Calculated properties

hydroxylated α-cristobalite SiO2(101) (single silanols, 4.9 OH/nm²), C atom (in C4H10Al; bonded to 2 H, C and Al; C-C 1.54 Å, C-Al 1.96 Å) of the adsorbed product of the step O-H* + AlEt3 → O-AlEt2* + C2H6, coverage 0.61 per nm² by r2SCAN+rVV10 (remark: the product may have lower forms) => r(C-H) 1.10 Å, height relative to the topmost heavy atom of the surface before adsorption 2.1 Å